When an In atom (neighbours O at 2.01, 2.04, 2.18, 2.28 and 2.31 Å; nearest metal Zn at 3.06 Å; 2.42 Å from the defect) at an O vacancy (charge +2; the missing O was bonded to 3 In and 1 Zn; nearest metals Zn at 2.1 Å, In at 2.4 Å, In at 2.5 Å, In at 2.6 Å and In at 3.1 Å) in amorphous indium zinc oxide with an atomic In:Zn ratio of 5:1 is calculated with LAK on r2SCAN geometries (remark: such values missed their lab check, which had only other elements; a learned potential made the glass), the quadrupole coupling C_Q of ¹¹⁵In is -440 MHz and the field-gradient asymmetry η is 0.50.